Simulation summary

Within DFT (PBEsol), In substituting for Mg in MgHfNiZn (space group F-43m) (1 in 8) is found to have a substitution energy of -0.30 eV.
A Se$_{S}$ center (next to 5 Pb and 1 Sn) in Pb$_{3}$Sn$_{2}$S$_{3}$Te$_{2}$ (space group Cm, No. 8) (1 in 9) was studied in r²SCAN+rVV10, where its substitution energy equals 0.09 eV.
Within optB88-vdW, a Cr$_{Ti}$ center in ramsdellite titanium(IV) oxide (space group Pnma, No. 62) (1 in 8) (remark: doubtful: it includes the strain energy of another functional's geometry) is found to have a substitution energy of 4.06 eV.
Te substituting for As (site 2 of 4) in Al3B3As4Sb2 (space group P3m1) (1 in 12) was studied in DFT-LDA (remark: doubtful: it includes the strain energy of another functional's geometry), where its substitution energy equals 0.84 eV.
Within DFT (r2SCAN), a Cu$_{Fe}$ center in WFeCo$_{2}$ (space group P4/mmm, No. 123) (1 in 8) is found to have a substitution energy of 0.25 eV.
Within hybrid DFT (HSE06), a Tl$_{Al}$ center (site 2 of 3) in In$_{2}$GaAl$_{3}$As$_{6}$ (space group P1, No. 1) (1 in 12) (remark: doubtful: it includes the strain energy of another functional's geometry) is found to have a substitution energy of 1.48 eV.
I substituting for Se (site 4 of 6) in Cd5HgSe6 (space group Cm) (1 in 18) was studied in DFT (r2SCAN), where its substitution energy equals 0.92 eV.
A Mo$_{Ni}$ center in HfNi$_{2}$Si$_{2}$ (space group I4/mmm, No. 139) (1 in 10) was studied in DFT (r2SCAN), where its substitution energy equals 1.97 eV.
A Pb$_{Al}$ center (site 2 of 2) in ordered Ga$_{0.6}$Al$_{0.4}$P$_{0.4}$As$_{0.6}$ (space group Cm, No. 8) (1 in 6) was studied in DFT-LDA (remark: doubtful: it includes the strain energy of another functional's geometry), where its substitution energy equals 2.36 eV.
Pd substituting for Pt in BaPtSnGe2 (space group I4mm) (1 in 5) was studied in vdW-DF3-opt2 (remark: doubtful: it includes the strain energy of another functional's geometry), where its substitution energy equals 0.26 eV.
Within DFT (r2SCAN), an Al$_{Ga}$ center (site 1 of 3) in Y$_{2}$Cu$_{3}$InGa$_{4}$ (space group C222, No. 21) (1 in 12) is found to have a substitution energy of -0.05 eV.
A Cl$_{S}$ center (site 1 of 8) in HfZr$_{2}$SnS$_{8}$ (space group P3m1, No. 156) (1 in 24) was studied in rVV10 (remark: doubtful), where its substitution energy equals -0.35 eV.
Within hybrid DFT (HSE06), a La$_{Ba}$ center (14-fold site) in Ba$_{3}$Ag$_{2}$ (space group R$\bar{3}$, No. 148) (1 in 18) is found to have a substitution energy of 0.23 eV.
Within vdW-DF2, a Ni$_{Al}$ center (site 2 of 2) in MgZr$_{12}$Al$_{3}$ (space group P4/mmm, No. 123) (1 in 6) (remark: doubtful: it includes the strain energy of another functional's geometry) is found to have a substitution energy of 1.19 eV.
A Mo$_{W}$ center in NbW$_{3}$CN$_{3}$ (space group P$\bar{6}$m2, No. 187) (1 in 9) was studied in DFT (r2SCAN), where its substitution energy equals -0.36 eV.
Within DFT-LDA, a Ge$_{P}$ center in rock-salt indium monophosphide (1 in 16) (remark: doubtful: it includes the strain energy of another functional's geometry) is found to have a substitution energy of 0.49 eV.
A Re$_{Pd}$ center in orthorhombic palladium diselenide (1 in 8) was studied in DFT (PBEsol) (remark: doubtful: it includes the strain energy of another functional's geometry), where its substitution energy equals 0.19 eV.
Within DFT (r2SCAN), a Si$_{Ga}$ center (site 2 of 3) in Ca$_{2}$PtPd$_{3}$Ga$_{4}$ (space group C222, No. 21) (1 in 12) (remark: doubtful: it includes the strain energy of another functional's geometry) is found to have a substitution energy of 0.15 eV.
Within optB88-vdW, a Zn$_{Cu}$ center in chalcopyrite copper indium ditelluride (1 in 8) (remark: doubtful: it includes the strain energy of another functional's geometry) is found to have a substitution energy of -0.10 eV.
P substituting for N (site 3 of 4) in Sr2NbN3 (space group C2/c) (1 in 12) was studied in hybrid DFT (HSE06) (remark: doubtful), where its substitution energy equals 0.35 eV.
A W$_{Cu}$ center in stannite CZGeS (1 in 8) was studied in DFT (PBEsol) (remark: doubtful: a missing or small moment may come from starting with too little spin, or none), where its substitution energy equals 3.15 eV.
Within MS-B86bl, a F$_{O}$ center (next to 2 Te) in Rb$_{2}$TeO$_{4}$ (rubidium tellurate) (space group I4/mmm, No. 139) (1 in 20) (remark: doubtful: it includes the strain energy of another functional's geometry) is found to have a substitution energy of -1.30 eV.
A Co$_{Pd}$ center in Pd$_{2}$Sn$_{4}$Sb (space group R$\bar{3}$m, No. 166) (1 in 8) was studied in DFT (PBEsol) (remark: doubtful), where its substitution energy equals 1.00 eV.
A Cl$_{Se}$ center in GeSe$_{2}$ (germanium(IV) selenide) (space group C2/m, No. 12) (1 in 24) was studied in HSE06+D3(BJ) (remark: doubtful: a missing or small moment may come from starting with too little spin, or none), where its substitution energy equals 0.54 eV.